DFT-r2SCAN gives Sr2ZnPBi (No. 11) a direction-averaged hole mass m_h (harmonic mean) of 0.122 m_e.
mBEEF predicts that YMg2Si2 (No. 123) (+0.8% (001) biaxial strain) has a DOS near E_F (about ±0.2 eV) of 0.286 states/eV per atom, an E(ε) − E(0) of 1.256 meV per atom and a mean in-plane normal stress in the tension-positive convention of 1.378 GPa.
Measurements on Ni3Se2 (R32) find a formation enthalpy of -179.5 kJ/mol (298.15 K, direct reaction calorimetry). MACE-MPA-0 (machine-learned potential) gives heazlewoodite-type Ni3Se2 an E_form of -0.25 eV/atom.
DFT-PBEsol predicts that B2NP (No. 115) has a bulk modulus K of 232 GPa.